Calculated properties

Q: What does hybrid DFT (HSE06) give for RaPdPoO6 (P312)?
A: The theoretical energy gap is 2.97 eV.